At the r²SCAN+rVV10 level, the reaction [C5HF6O2]* + MoCl5 → Cl* + [C5HF6O2]MoCl4 at a full inhibitor layer of hexafluoroacetylacetone (enol) (bound by Hhfac + NH2* → C5HO2F6* + NH3; 1.7 per nm²) on amorphous Si3N4 with 4.3 NH2 and 4.3 NH per nm² (1.16 nm² cell) (remark: one patch of a glass that a learned potential made; the slab has a lower form) shows a reacting Mo···O separation at the transition state of 2.64 Å, a reacting Cl···Si separation at the transition state of 5.24 Å, a reacting Mo···Cl separation at the transition state of 2.36 Å and a reacting O···Si separation at the transition state of 2.90 Å.
According to r²SCAN+rVV10, the reaction MoO2Cl2 → MoO2Cl* + Cl* at a full inhibitor layer of aniline (bound by aniline + OH* → C6H6N* + H2O; 4.2 per nm²) on non-crystalline HfO₂ with 6.7 surface OH groups per square nanometer (1.19 nm² cell) (remark: an unconfirmed saddle; one patch of a glass that a learned potential made) has a reacting Mo···O separation at the transition state of 2.61 Å, a reacting Cl···Hf separation at the transition state of 2.71 Å, a reacting Mo···Cl separation at the transition state of 2.52 Å and a reacting O···Hf separation at the transition state of 2.26 Å.
According to r²SCAN+rVV10, the reaction Mo(CO)6 → Mo(CO)5* + CO at a full inhibitor layer of 2,2,6,6-tetramethyl-3,5-heptanedione (enol) (bound by Hthd + OH* → C11H19O2* + H2O; 1.8 per nm²), less one molecule per cell, on non-crystalline Al₂O₃ with 7.2 surface OH groups per square nanometer (1.11 nm² cell) (remark: one patch of a glass that a learned potential made; the slab has a lower form) has a reacting Mo···O separation at the transition state of 2.67 Å and a reacting Mo···C separation at the transition state of 2.69 Å.
At the r²SCAN+rVV10 level, the reaction [C4H10O3P]* + Mo(cht)(CO)3 → [C4H10O3P]Mo(cht)(CO)2* + CO (Mo(cht)(CO)3 = tricarbonyl(cycloheptatriene)molybdenum) at a full inhibitor layer of butylphosphonic acid (bound by BuPO3H2 + OH* → PC4H10O3* + H2O; 3.4 per nm²) on non-crystalline SiO₂ with 4.1 surface OH groups per square nanometer (1.45 nm² cell) (remark: a spectator ligand has slipped on or left its metal; an unconfirmed saddle; one patch of a glass that a learned potential made; the slab has a lower form) shows a reacting Mo···O separation at the transition state of 2.31 Å and a reacting Mo···C separation at the transition state of 2.81 Å.
At the r²SCAN+rVV10 level, the reaction MoCl5 → MoCl4* + Cl* at a full inhibitor layer of aniline (bound by aniline + OH* → C6H6N* + H2O; 2.7 per nm²) on amorphous TiO2 with 4.1 OH per nm² (1.46 nm² cell) (remark: one patch of a glass that a learned potential made) shows a reacting Mo···O separation at the transition state of 1.88 Å, a reacting Cl···Ti separation at the transition state of 2.28 Å, a reacting Mo···Cl separation at the transition state of 3.33 Å and a reacting O···Ti separation at the transition state of 2.11 Å.
At the r²SCAN+rVV10 level, the reaction [C2F3O2]* + MoO2Cl2 → Cl* + [C2F3O2]MoO2Cl* at a full inhibitor layer of CF3COOH (bound by CF3COOH → C2O2F3* + ½ H2; 5.6 per nm²), less one molecule per cell, on bare (100) face of TiN (1.78 nm² cell) (remark: an unconfirmed saddle) shows a reacting Mo···O separation at the transition state of 2.78 Å, a reacting Cl···Ti separation at the transition state of 3.59 Å, a reacting Mo···Cl separation at the transition state of 2.40 Å and a reacting O···Ti separation at the transition state of 3.08 Å.
At the r²SCAN+rVV10 level, the reaction [O]* + MoO2Cl2 → Cl* + [O]MoO2Cl* at a full inhibitor layer of butanoic acid (bound by nPrCOOH → C4H7O* + O* + ½ H2; 3.9 per nm²) on bare Mo(110) (1.54 nm² cell) shows a shorter of the two reacting Mo-O distances at the TS of 2.10 Å, a longer of the two reacting Mo-O distances at the TS of 2.97 Å, a shorter of the two reacting Mo-Cl distances at the TS of 2.32 Å and a longer of the two reacting Mo-Cl distances at the TS of 4.42 Å.
According to r²SCAN+rVV10, the reaction [CH3O3S]* + Mo(CO)6 → [CH3O3S]Mo(CO)5* + CO at a full inhibitor layer of methanesulfonic acid (bound by MeSO3H → CH3SO3* + ½ H2; 6.1 per nm²), less one molecule per cell, on W (110), bare (1.48 nm² cell) has a reacting Mo···O separation at the transition state of 2.93 Å and a reacting Mo···C separation at the transition state of 3.02 Å.